Calculated properties

HSE06 + SOC gives electrons in BeS (P63mc) a Seebeck coefficient S at T = 900 K and doping concentration 1e+18 cm⁻³ of -612 μV/K, a Seebeck coefficient S at T = 900 K and doping concentration 1e+19 cm⁻³ of -414 μV/K, a Seebeck coefficient S at T = 900 K and doping concentration 1e+20 cm⁻³ of -220 μV/K and a Seebeck coefficient S at T = 900 K and doping concentration 1e+21 cm⁻³ of -76 μV/K.